Simulation summary

Pb₂BiNbO₆ in P4/mmm, no. 123, using the Ba₂BiNbO₆ cell parameters
functional: vdW-DF-C09
electronic density of states near the Fermi level (within about 0.2 eV): 0.159 states/eV per atom

ordered V₃Ge₀.₅Si₀.₅ in Pm3̄, no. 200
functional: AM05
electronic density of states near the Fermi level (within about 0.2 eV): 1.403 states/eV per atom

Ni₂Ge (dinickel germanide) in P6₃/mmc, no. 194
functional: DFT-PBEsol
electronic density of states near the Fermi level (within about 0.2 eV): 0.596 states/eV per atom

Mn₃Co₂O₅ in R3̄m, no. 166
functional: PBE+U
electronic density of states near the Fermi level (within about 0.2 eV): 0.988 states/eV per atom
spin polarisation in the vicinity of the Fermi level: -37.61 %
largest atomic spin magnetic moment: 4.536 μB

body-centered cubic tantalum metal
functional: MS2
electronic density of states near the Fermi level (within about 0.2 eV): 1.294 states/eV per atom
average Fermi velocity: 6.167 10⁵ m/s

TlHgCl3 in Pm-3m
functional: TPSS
electronic density of states near the Fermi level (within about 0.2 eV): 0.058 states/eV per atom

WReS₄ in P6̄m2, no. 187, under an applied pressure of 6 GPa
functional: rev-vdW-DF2
electronic density of states near the Fermi level (within about 0.2 eV): 0.503 states/eV per atom
largest atomic spin magnetic moment: 0.000 μB

Al₄N₃P in Amm2, no. 38
functional: DFT-r2SCAN
electronic density of states near the Fermi level (within about 0.2 eV): 0.020 states/eV per atom

Ag (elemental silver), under an applied pressure of 3 GPa
functional: SCC-DFTB (tight binding)
electronic density of states near the Fermi level (within about 0.2 eV): 0.329 states/eV per atom
average Fermi velocity: 11.83 10⁵ m/s

Ti₂CrN₃ in P3̄m1, no. 164, +4.5% shear, axes [11̄00] and [0001]
functional: DFT-r2SCAN
electronic density of states near the Fermi level (within about 0.2 eV): 0.373 states/eV per atom
spin polarisation in the vicinity of the Fermi level: 3.53 %
largest atomic spin magnetic moment: 2.673 μB
ΔE vs. the undeformed cell: 11.38 meV per atom
τ_shear: 8.665 GPa

TaMoS₄ in P6̄m2, no. 187, (0001)-plane biaxial strain: +3.6%
functional: DFT-r2SCAN
electronic density of states near the Fermi level (within about 0.2 eV): 0.406 states/eV per atom

Fe2RuPd in Pmmm, on the lattice of Fe2CoPd
functional: DFT-PBEsol
electronic density of states near the Fermi level (within about 0.2 eV): 1.122 states/eV per atom
average Fermi velocity: 2.681 10⁵ m/s
spin polarisation in the vicinity of the Fermi level: -4.20 %
largest atomic spin magnetic moment: 2.093 μB